Computed values

## CmAtO5 (C2/c)
r2SCAN results
N(EF): 0.043 per eV per atom

## Ba3La2YTe6 (C2/m, monoclinic)
r²SCAN+rVV10 results
EFG tensor eigenvalue Vzz for La: 0.87 ×10²¹ V/m²
La quadrupolar asymmetry parameter ηQ: 0.28
modulus of the lanthanum nuclear quadrupole coupling e²Qq/h: 4.35 MHz
highest La NQR frequency: 0.925 MHz
EFG tensor eigenvalue Vzz for Y: 0.26 ×10²¹ V/m²
Y quadrupolar asymmetry parameter ηQ: 0.77

## Ca8IrSn2 (C2/m, monoclinic)
r2SCAN results
atomic volume: 30.5 Å^3/atom

## K4InI5 (I4/mmm)
r²SCAN+rVV10 results
in-plane electron effective mass m*ab: 0.24 m₀

## CaPd2PtB (P4mm)
r2SCAN results
CIE L*: 79
a*: -2
b* coordinate in CIELAB colour space: -1
CIELAB chroma: 2

## Bi3W2SbO12 (P1, triclinic)
r2SCAN results
shortest W–O distance: 1.78 angstrom
shortest Sb–O distance: 2.03 angstrom
shortest Bi–O distance: 2.14 angstrom

## Ba2PdH2S10O34 (P-1)
r2SCAN results
K/μ: 2.38
vl: 3.74 km s⁻¹
shear wave velocity: 1.94 km s⁻¹
vm: 2.17 km s⁻¹
Debye temperature: 270 K
minimum lattice thermal conductivity κ_min: 0.74 W m⁻¹ K⁻¹

## TlNbOCl4 (C2, monoclinic)
r²SCAN+rVV10 results
per-atom electron population of the occupied O(2p) states: 4.7
DOS-weighted average of E − E_VBM over occupied O 2p states: -3.29 eV
per-atom electron population of the occupied Cl(3p) states: 5.3
DOS-weighted average of E − E_VBM over occupied Cl 3p states: -2.02 eV

## C14H10O2 (P-1, triclinic)
r²SCAN+rVV10 results
C44: 10.2 GPa
C55: 5.9 GPa
C66: 2.4 GPa
C14: 2.5 GPa
C15: -2.6 GPa
C16: -0.6 GPa

## potassium trisulfide (K2S3) (Cmc21, orthorhombic)
r²SCAN+rVV10 results
hydrostatic pressure coefficient of the energy gap: 9.9 meV/GPa
calculated band gap volume deformation potential: -0.21 eV
calculated volume deformation potential of the minimum direct band gap: -0.09 eV
bulk modulus B: 21.2 GPa

## La5Si2Bi2 (Cmce, orthorhombic)
r²SCAN+rVV10 results
net spin moment with SOC: 2.34 μB per formula unit

## Sc2Mg2PdPt2Zn (P-4m2)
r2SCAN results
CIE L*: 78
a*: 11
b* coordinate in CIELAB colour space: 17
CIELAB chroma: 20

## CsCuInCl6 (C2, monoclinic)
r²SCAN+U+rVV10 results
shortest Cu–Cl distance: 2.30 angstrom
shortest In–Cl distance: 2.45 angstrom
shortest Cs–Cl distance: 3.39 angstrom

## La5O4F7 (C2, monoclinic)
r2SCAN results
electron effective mass along the b axis: 2.1 m₀
electron effective mass along [001]: 23 m₀

## Rb2Y2NpO6 (C2/m, monoclinic)
r2SCAN results
E above hull: 29 meV per atom
crystal binding energy relative to isolated atoms: 5.96 eV per atom
crystallographic density Dx: 5.44 g/cc
formation energy with SOC: -3.127 eV per atom

## Ti2CoNi (P4/mmm, tetragonal)
r2SCAN results
formation enthalpy: -0.36 eV per atom

## Pt4AgZn5 (P4/mmm, tetragonal)
r2SCAN results
mean Bader atomic volume of platinum: 18.3 Å^3
mean Bader atomic volume of silver: 17.8 Å^3
mean Bader atomic volume of zinc: 10.8 Å^3

## Cs2Li2PaS4 (C2/m, monoclinic)
r²SCAN+rVV10 results
shortest Li–S distance: 2.42 angstrom
shortest Pa–S distance: 2.73 angstrom
shortest Cs–S distance: 3.53 angstrom

## PdSBr2 (P-1)
HSE06 results
calculated smallest direct gap: 2.35 eV
calculated band gap with SOC: 2.13 eV

## NaPbBrF2 (P4mm, tetragonal)
r²SCAN shifted to the HSE06 gap with spin–orbit coupling results
ordinary refractive index at 589 nm: 1.91
refractive index at 589 nm for light polarized along c: 1.77

## Fr3Rb5H8 (R-3m)
r²SCAN+rVV10 results
atomic volume: 28.8 Å^3/atom

## BaNiSn2 (Cmmm, orthorhombic)
r2SCAN results
per-atom electron population of the occupied Sn(5p) states: 3.2
occupied Sn 5p band center relative to the Fermi level: -2.37 eV

## Co4Ni (I4/m, tetragonal)
r2SCAN results
site-projected magnetic moment of Co: 1.97 μB
site-projected magnetic moment of Ni: 0.73 μB

## HoCo4B4 (P42/nmc)
r2SCAN results
per-atom electron population of the occupied Ho(5d) states: 2.2
occupied Ho 5d band center relative to the Fermi level: -3.87 eV
per-atom electron population of the occupied Co(3d) states: 7.8
occupied Co 3d band center relative to the Fermi level: -2.46 eV
per-atom electron population of the occupied B(2p) states: 2.6
occupied B 2p band center relative to the Fermi level: -4.60 eV

## LaPd3Rh4O12 (Im-3, cubic)
r2SCAN results
real part of the dielectric function at 633 nm: 9.8
imaginary relative permittivity (2nk) at 633 nm: 7.9

## ScFeB2 (Pnma, orthorhombic)
r2SCAN results
EFG tensor eigenvalue Vzz for Sc: -1.77 ×10²¹ V/m²
Sc quadrupolar asymmetry parameter ηQ: 0.71
modulus of the scandium nuclear quadrupole coupling e²Qq/h: 9.44 MHz
highest Sc NQR frequency: 1.91 MHz
EFG tensor eigenvalue Vzz for Fe: 2.60 ×10²¹ V/m²
Fe quadrupolar asymmetry parameter ηQ: 0.35

## CaLa2Cu2O7 (I4/mmm, tetragonal)
r2SCAN results
atomic volume: 12.2 Å^3/atom

## CsLiVCl6 (P312, trigonal)
r²SCAN+U+rVV10 results
formation enthalpy: -1.66 eV per atom

## Ca2RhF8 (C2/m, monoclinic)
r2SCAN results
K/μ: 2.70
vl: 5.34 km s⁻¹
shear wave velocity: 2.66 km s⁻¹
vm: 2.98 km s⁻¹
Debye temperature: 374 K
minimum lattice thermal conductivity κ_min: 1.0 W m⁻¹ K⁻¹

## Rb3SmSc2Te6 (C2/m, monoclinic)
r²SCAN+rVV10 shifted to the HSE06 gap results
static refractive index n(0): 2.55
high-frequency dielectric constant: 6.51
index of refraction at 589 nm: 2.94
double refraction at long wavelengths: 0.204
589 nm birefringence: 0.432
threshold energy for direct absorption of 1 per micrometer: 2.43 eV

## Ag13In5 (Pm, monoclinic)
r2SCAN results
mean Bader atomic volume of silver: 18.7 Å^3
mean Bader atomic volume of indium: 18.9 Å^3

## Sc8Ta (I4/mmm)
r2SCAN results
N(EF): 1.14 per eV per atom